Formula; Space group; Method; Average Bader charge of Hf [e]; Average Bader charge of Cu [e]; Average Bader charge of Ga [e]
HfCu2Ga2; P4/nmm; r2SCAN; 1.65; -0.59; -0.23